{"formula": "Heusler LiPd2Ge(110) slab", "case": "4.2 Å thick film", "xc": "DFT (PBE)", "remark": "doubtful: it includes the strain energy of another functional's geometry", "surface energy σ [J/m^2]": 0.91}
{"formula": "HfMoN2O2", "sg": "C2/m", "case": "(110) surface, 11.2 Å film", "xc": "PET-OMAD-S (machine-learned potential)", "remark": "doubtful: the cells may differ in a second way, such as a distortion that only some of them made, so their differences needn't come from the stated change", "surface energy σ [J/m^2]": 0.62}
{"formula": "TaMo(100) slab", "sg": "Cmmm", "case": "6.4 Å thick film", "xc": "DFT (PBE)", "remark": "doubtful: it includes the strain energy of another functional's geometry", "surface energy σ [J/m^2]": 3.36}
{"formula": "ZrNiAl(10-10) slab", "sg": "P-62m", "case": "11.9 Å thick film", "xc": "DFT (PBE)", "surface energy σ [J/m^2]": 2.09}